At the HSE06 at r2SCAN's lattice level, Mg on Si's site next to Si on C's site in 4H-SiC (P63mc) (4H polytype, charge +3, Cs symmetry, local vibrational mode: the 3rd highest of 4, mostly of atoms other than the defect's Si, in a phonon gap) (remark: its lab check passed, but had no case like this) shows an ω_harm of 674 1/cm. According to r²SCAN, a defect pair of Cd replacing In and a P antisite on the In site in zinc-blende InP (charge -1, C1 symmetry, local vibrational mode: the 7th highest of 10, mostly of atoms other than the defect's P, in a phonon gap) (remark: its lab check passed, but had no case like this) has an ω_harm of 266 1/cm. At the r2SCAN+rVV10 level, a gain peak (mostly the O-H stretch of OH bonded to Hf and Si) in the infrared difference spectrum (after less before, reacting groups only, field normal to the surface, 20 cm-1 line width) of the step O-Hf(OMe)3* + H2O → O-Hf(OH)(OMe)2* + MeOH (earlier: Hf(OMe)4 monomer binds at O-H and loses OMe as MeOH) on α-cristobalite SiO2(101) with 4.9 single silanols per nm² (1.6 nm² cell) (remark: such values missed their lab check in r2SCAN+rVV10; the product may have lower forms) shows a harmonic vibrational wavenumber ν̃ of 3699 1/cm. According to r2SCAN+rVV10, the band of the antisymmetric B-Cl stretch of Cl bonded to B (one mode per cell) at the reacting site after the step BCl3(g) → BCl2* + Cl* (at two bonded surface atoms (bare Si and bare Si)) on otherwise H-covered Si(110) (1.3 nm² cell) (remark: the product may have lower forms) has a harmonic vibrational wavenumber ν̃ of 878 1/cm and a ν̃_harm with H replaced by ²H of 878 1/cm. According to GGA-PBEsol, the band of the antisymmetric Mo-C stretch of C bonded to three Mo, O and W (the highest in wavenumber of 3 such; one mode per cell) at the reacting site after the step W(CO)6 → W(CO)5* + CO* on bare molybdenum (110) substrate (in-plane cell area of 1.1 nm²) (remark: such values missed their lab check in r2SCAN+rVV10; the product may have lower forms) has a harmonic vibrational wavenumber ν̃ of 472 1/cm. At the rev-vdW-DF2 level, the band of the antisymmetric Ga-N stretch of N bonded to three Ga and Si (the higher in wavenumber of 2 such; one mode per cell) at the reacting site after the step SiMe3(NMe2) → SiMe3* + NMe2* on bare GaN(10-10) (1.0 nm² cell) (remark: the product may have lower forms) shows a harmonic vibrational wavenumber ν̃ of 574 1/cm. According to PBEsol at r2SCAN's lattice, a defect pair of Ca replacing Hf and S replacing O in baddeleyite-type HfO₂ (charge +4, at a 3-fold site of O, C1 symmetry, local vibrational mode: the 2nd highest of 3) (remark: its lab check passed, but had no case like this; the structure may be metastable in r2SCAN) has an ω_harm of 827 1/cm. At the GGA-PBEsol level, the band of the O-H stretch of OH bonded to Al (one mode per cell) at the reacting site before the step O-H* + SiMe3(NMe2) → O-SiMe3* + HNMe2 on hydroxylated alpha-Al₂O₃ (11̄02) carrying 4.1 × 10¹⁴ terminal and 4.1 × 10¹⁴ bridging OH per cm² (in-plane cell area of 1.2 nm²) (remark: such values missed their lab check in r2SCAN+rVV10) shows a harmonic vibrational wavenumber ν̃ of 3757 1/cm. At the HSE06 at r2SCAN's lattice level, a defect pair of Cl replacing Te and P replacing Te in cubic ZnTe (charge 0, Cs symmetry, local vibrational mode: the highest of 9, mainly a stretch of Zn-P) shows a harmonic frequency calculated in the 64-atom host supercell with one k-point of 374 1/cm. According to r²SCAN, a defect pair of a vacant B site and a H interstitial defect in c-BN (charge -1, C1 but nearly C3v symmetry, local vibrational mode: the highest of 2, mainly a stretch of N-H) has an ω_harm of 3043 1/cm, a harmonic LVM frequency ω after D-for-H substitution at the defect of 2227 1/cm and a ν̃_harm (¹⁴N → ¹⁵N at an N 1.04 Å from the defect H) of 3037 1/cm. According to PBEsol at r2SCAN's lattice, a defect pair of a vacant Ga site and a H interstitial defect in zinc-blende GaP (F4̄3m) (charge -2, C3v symmetry, local vibrational mode: the 2nd highest of 3, a bend or wag of H across its bond to P, 2-fold degenerate) has a harmonic frequency calculated in the 64-atom host supercell with one k-point of 600 1/cm. At the HSE06 at r2SCAN's lattice level, a defect pair of Ag replacing Zn and Si replacing Zn in wurtzite ZnO (charge +2, C1 symmetry, local vibrational mode: the 3rd highest of 4) (remark: its lab check passed, but had no case like this) shows an ω_harm of 828 1/cm. At the rev-vdW-DF2 level, the band of the Ge-H stretch of GeH bonded to three Ge (2 modes per cell) beside the reacting site before the step B2H6(g) → BH3* + BH3(g) (at two bonded surface atoms (bare Ge and bare Ge)) on otherwise hydrogen-terminated Ge(110) surface (in-plane cell area of 1.4 nm²) shows an intensity-weighted average harmonic wavenumber of 1935 1/cm. According to r²SCAN, a defect pair of Hf replacing Ge and Si replacing Ge in hexagonal GeO₂ (charge 0, C1 symmetry, local vibrational mode: the 8th highest of 9, in a phonon gap) (remark: its lab check passed, but had no case like this) has an ω_harm of 374 1/cm and a harmonic LVM frequency ω with ³⁰Si instead of ²⁸Si as the defect Si atom of 372 1/cm. According to GGA-PBEsol, the band of the symmetric Mo-O stretch of O bonded to In and Mo (one mode per cell) at the reacting site after the step MoO2Cl2 → MoO2Cl* + Cl* on bare C-type (bixbyite) In₂O₃(111) (in-plane cell area of 1.8 nm²) (remark: such values missed their lab check in r2SCAN+rVV10; other bonds also changed, which the equation doesn't show; the product may have lower forms) has a harmonic vibrational wavenumber ν̃ of 929 1/cm. At the GGA-PBEsol level, the band of the bend of OH bonded to three La (mixed with the antisymmetric La-O stretch of OH bonded to three La; the 6th highest in wavenumber of 6 such; 6 modes per cell) on hexagonal La₂O₃(0001) hydroxylated to 10.0 OH groups per nm² (in-plane cell area of 1.2 nm²) (remark: such values missed their lab check in r2SCAN+rVV10; one of several forms of this termination) shows an intensity-weighted average harmonic wavenumber of 422 1/cm. According to GGA-PBEsol, the band of the up-and-down vibration of H bonded to three Rh (one mode per cell) at the reacting site before the step NMe2* + H* → HNMe2 (earlier: HNMe2 dissociates at a bond to H) on bare rhodium (111) substrate (in-plane cell area of 1.0 nm²) (remark: such values missed their lab check in r2SCAN+rVV10) has a harmonic vibrational wavenumber ν̃ of 1132 1/cm. At the RPBE level, a defect pair of Mo replacing W and a H interstitial defect in 2H-WSe₂ (2H polytype, at the measured lattice, charge +1, Cs symmetry, local vibrational mode: the 3rd highest of 3 found about its light atoms) shows an ω_harm of 720 1/cm. According to rev-vdW-DF2, the band of the antisymmetric deformation of CH3 bonded to Si (mixed with the antisymmetric deformation of CH3 bonded to N; umbrella of CH3 bonded to N; 5 modes per cell) at the reacting site after the step SiMe3* → SiMe2* + Me* (earlier: SiMe3(NMe2) dissociates at its bond to NMe2) on bare iridium (111) substrate (in-plane cell area of 1.0 nm²) (remark: such values missed their lab check in r2SCAN+rVV10; the product may have lower forms) has an intensity-weighted average harmonic wavenumber of 1376 1/cm. At the GGA-PBEsol level, the band of the symmetric Si-N stretch of NH bonded to two Si (mixed with the symmetric Si-O stretch of O bonded to C and Si; one mode per cell) at the reacting site after the step N-H* + SiPh(OMe)3 → N-SiPh(OMe)2* + MeOH on β-phase Si₃N₄ (0001) surface with areal densities of 6.0 NH₂/nm² and 6.0 NH/nm² (in-plane cell area of 1.5 nm²) (remark: such values missed their lab check in r2SCAN+rVV10; the product may have lower forms) shows a harmonic vibrational wavenumber ν̃ of 780 1/cm. At the r2SCAN+rVV10 level, the band of the Mo-Cl stretch of Cl bonded to Mo (one mode per cell) at the reacting site after the step MoO2Cl2 → MoO2Cl* + Cl* on bare tungsten (110) substrate (in-plane cell area of 1.1 nm²) (remark: such values missed their lab check in r2SCAN+rVV10; the product may have lower forms) shows a harmonic vibrational wavenumber ν̃ of 376 1/cm. At the rev-vdW-DF2 level, the band of the wag of SiH2 bonded to N and O (mixed with the scissor of SiH2 bonded to N and O; one mode per cell) at the reacting site before the step O-SiH2(NEt2)* + H2O → O-SiH2(OH)* + HNEt2 (earlier: SiH2(NEt2)2 binds at O-H and loses NEt2 as HNEt2) on amorphous InGaZnO₄ with 6.9 OH/nm² (in-plane cell area of 1.2 nm²) (remark: such values missed their lab check in r2SCAN+rVV10; one small patch, and a learned potential made the glass) shows a harmonic vibrational wavenumber ν̃ of 925 1/cm. According to HSE06 at r2SCAN's lattice, a defect pair of C replacing N and C replacing N in wurtzite AlN (P6₃mc) (charge +3, Cs symmetry, local vibrational mode: the only one, mainly a stretch of C-C) has an ω_harm of 1501 1/cm. According to PBEsol at r2SCAN's lattice, C on As's site next to interstitial H in CuAu-I ordered InGaAs2 (P-4m2) (In and Ga in alternate (001) planes (the real alloy is mostly random), charge 0, Cs symmetry, local vibrational mode: the highest of 6, mainly a stretch of C-H) (remark: the structure may be metastable in r2SCAN) has a harmonic frequency calculated in the 64-atom host supercell with one k-point of 2813 1/cm. According to RPBE, a defect pair of C replacing S and C replacing S in 2H-WS₂ (P6₃/mmc) (2H polytype, at the measured lattice, charge 0, D3h symmetry, local vibrational mode: the highest of 5, shared by the defect's C and C, 2-fold degenerate) has an ω_harm of 708 1/cm. According to PBEsol at r2SCAN's lattice, a defect pair of B replacing Ge and a vacant Si site in zinc-blende SiGe (an ordered alloy, charge -1, C3v symmetry, local vibrational mode: the highest of 3, 2-fold degenerate) (remark: the ground state's spin is unsure; another spin is lower in r2SCAN) has a harmonic frequency calculated in the 64-atom host supercell with one k-point of 687 1/cm.